DFT (r2SCAN) gives an In atom (bonded to 6 O; 3.68 Å from the defect) at an O vacancy holding one H (charge -1; as H on metal; the missing O was bonded to 1 In, 1 Ga and 2 Zn; nearest metals Zn at 1.7 Å, Zn at 1.8 Å, Ga at 1.8 Å, In at 2.6 Å and Zn at 3.3 Å) in amorphous InGaZnO₄ generated with a cooling rate of 270 K/ps (remark: such values missed their lab check, which had only other elements; a learned potential made the glass; it may ionize in a larger cell; metals trap two of the electrons, and in HSE06 such forms are almost never as stable as charge +1) an indium-115 quadrupolar coupling C_Q of -124 MHz and a quadrupolar asymmetry parameter η_Q of 0.71.
DFT (r2SCAN) predicts that an In atom (bonded to 5 O and 1 H; to 6 O without the defect; 2.31 Å from the defect) at an O vacancy holding two H (charge +2; as one H on metal and a hydroxyl; the missing O was bonded to 4 In; nearest metals In at 2.1 Å, In at 2.2 Å, In at 2.3 Å, In at 2.3 Å and In at 3.4 Å) in a-In–Ga–Zn–O with cation ratio In:Ga:Zn = 10:1:1 (remark: such values missed their lab check, which had only other elements; a learned potential made the glass) has an indium-115 quadrupolar coupling C_Q of 145 MHz and a quadrupolar asymmetry parameter η_Q of 0.44.
HSE06 on r²SCAN geometries predicts that an In atom (bonded to 5 O; 2.94 Å from the defect) at interstitial H (charge -1; as H on metal; nearest metals In at 1.8 Å, Zn at 2.0 Å, In at 2.8 Å, In at 2.9 Å and Ga at 2.9 Å) in a-In–Ga–Zn–O with cation ratio In:Ga:Zn = 2:1:1 (remark: such values missed their lab check, which had only other elements; a learned potential made the glass; usually not the lowest form at this charge; the sign means little, as η is near 1) has an indium-115 quadrupolar coupling C_Q of 207 MHz.
r²SCAN with semicore states predicts that an In atom (bonded to 5 O at 2.09 to 2.21 Å) in amorphous In-Ga-Zn oxide (In:Ga:Zn = 3:1:1) (defect-free, quenched sample 4) (remark: such values missed their lab check, which had only other elements; a learned potential made the glass) has an indium-115 quadrupolar coupling C_Q of 259 MHz.
DFT (r2SCAN) gives an In atom (bonded to 5 O; 3.56 Å from the defect) at interstitial H (charge -1; as H on metal; nearest metals Zn at 1.6 Å, Zn at 1.7 Å, Ga at 3.1 Å, In at 3.3 Å and In at 3.3 Å) in a-In–Ga–Zn–O with cation ratio In:Ga:Zn = 3:1:2 (remark: such values missed their lab check, which had only other elements; a learned potential made the glass; usually not the lowest form at this charge) an indium-115 quadrupolar coupling C_Q of -188 MHz and a quadrupolar asymmetry parameter η_Q of 0.89.
DFT (r2SCAN) gives an In atom (bonded to 6 O at 2.07 to 2.51 Å) in amorphous ternary oxide containing indium and gallium in a mole ratio of 1 to 1 (defect-free, quenched sample 2) (remark: such values missed their lab check, which had only other elements; a learned potential made the glass) an indium-115 quadrupolar coupling C_Q of 264 MHz and a quadrupolar asymmetry parameter η_Q of 0.29.
LAK on r²SCAN geometries predicts that an In atom (bonded to 5 O at 2.04 to 2.19 Å) in amorphous ternary oxide containing indium and gallium in a mole ratio of 1 to 2 (defect-free, quenched sample 2) (remark: such values missed their lab check, which had only other elements; a learned potential made the glass) has an indium-115 quadrupolar coupling C_Q of 318 MHz.
LAK on r²SCAN geometries predicts that an In atom (bonded to 6 O; 3.01 Å from the defect) at interstitial H (charge +1; as a hydroxyl; nearest metals Zn at 2.3 Å, In at 2.4 Å, In at 2.5 Å, Zn at 2.6 Å and In at 3.0 Å) in a-In–Ga–Zn–O with cation ratio In:Ga:Zn = 5:1:6 (remark: such values missed their lab check, which had only other elements; a learned potential made the glass; the sign means little, as η is near 1) has an indium-115 quadrupolar coupling C_Q of 200 MHz.
HSE06 on r²SCAN geometries predicts that an In atom (bonded to 5 O; 3.58 Å from the defect) at interstitial H (charge -1; as a hydroxyl; nearest metals In at 2.5 Å, Zn at 2.5 Å, In at 2.9 Å, Zn at 3.0 Å and In at 3.2 Å) in a-In–Ga–Zn–O with cation ratio In:Ga:Zn = 2:2:1 (remark: such values missed their lab check, which had only other elements; a learned potential made the glass; metals trap two of the electrons, and in HSE06 such forms are almost never as stable as charge +1; includes a lasting rearrangement of the glass) has an indium-115 quadrupolar coupling C_Q of 217 MHz.
LAK on r²SCAN geometries gives an In atom (bonded to 6 O at 2.15 to 2.25 Å) in a-In–Ga–Zn–O with cation ratio In:Ga:Zn = 4:2:3 (defect-free, quenched sample 3) (remark: such values missed their lab check, which had only other elements; a learned potential made the glass; the sign means little, as η is near 1) an indium-115 quadrupolar coupling C_Q of -83 MHz.
HSE06 on r²SCAN geometries gives an In atom (bonded to 5 O; 3.83 Å from the defect) at an O vacancy (charge +2; the missing O was bonded to 1 Ga and 2 Zn; nearest metals Zn at 2.4 Å, Zn at 2.5 Å, Ga at 2.7 Å, In at 2.9 Å and Ga at 3.4 Å) in a-In–Ga–Zn–O with cation ratio In:Ga:Zn = 5:1:3 (remark: such values missed their lab check, which had only other elements; a learned potential made the glass; the sign means little, as η is near 1) an indium-115 quadrupolar coupling C_Q of -250 MHz.
LAK on r²SCAN geometries gives an In atom (bonded to 5 O; 3.09 Å from the defect) at interstitial H (charge -1; as a hydroxyl; nearest metals In at 2.5 Å, In at 2.8 Å, In at 2.8 Å, In at 3.1 Å and In at 3.4 Å) in amorphous ternary oxide containing indium and zinc in a mole ratio of 2 to 1 (remark: such values missed their lab check, which had only other elements; a learned potential made the glass; metals trap two of the electrons, and in HSE06 such forms are almost never as stable as charge +1; includes a lasting rearrangement of the glass) an indium-115 quadrupolar coupling C_Q of -180 MHz.
DFT (r2SCAN) gives an In atom (bonded to 6 O; 3.70 Å from the defect) at interstitial H (charge -1; as H on metal; nearest metals In at 1.8 Å, Zn at 2.1 Å, In at 2.6 Å, Zn at 2.8 Å and In at 3.0 Å) in a-In–Ga–Zn–O with cation ratio In:Ga:Zn = 4:1:1 (remark: such values missed their lab check, which had only other elements; a learned potential made the glass; usually not the lowest form at this charge) an indium-115 quadrupolar coupling C_Q of -180 MHz and a quadrupolar asymmetry parameter η_Q of 0.49.
HSE06 on r²SCAN geometries predicts that an In atom (bonded to 4 O and 1 H; to 5 O without the defect; 1.86 Å from the defect) at interstitial H (charge -1; as H on metal; nearest metals In at 1.8 Å, In at 1.9 Å, Ga at 3.1 Å, In at 3.2 Å and In at 3.4 Å) in amorphous ternary oxide containing indium and gallium in a mole ratio of 3 to 1 (remark: such values missed their lab check, which had only other elements; a learned potential made the glass; usually not the lowest form at this charge; includes a lasting rearrangement of the glass) has an indium-115 quadrupolar coupling C_Q of -160 MHz.
DFT (r2SCAN) gives an In atom (bonded to 5 O; to 6 O without the defect; 3.43 Å from the defect) at an O vacancy holding two H (charge 0; as two H on metals; the missing O was bonded to 4 In; nearest metals In at 1.8 Å, In at 2.4 Å, In at 2.5 Å, In at 3.1 Å and In at 3.7 Å) in amorphous In2O3 (remark: such values missed their lab check, which had only other elements; a learned potential made the glass) an indium-115 quadrupolar coupling C_Q of 179 MHz and a quadrupolar asymmetry parameter η_Q of 0.06.
DFT (r2SCAN) gives an In atom (bonded to 4 O; to 5 O without the defect; 3.11 Å from the defect) at an O vacancy holding one H (charge +1; as H on metal; the missing O was bonded to 2 In, 1 Ga and 1 Zn; nearest metals Ga at 1.9 Å, Zn at 2.5 Å, In at 2.7 Å, In at 3.1 Å and In at 3.6 Å) in amorphous In-Ga-Zn oxide (In:Ga:Zn = 3:2:1) (remark: such values missed their lab check, which had only other elements; a learned potential made the glass; the sign means little, as η is near 1) an indium-115 quadrupolar coupling C_Q of 200 MHz and a quadrupolar asymmetry parameter η_Q of 0.93.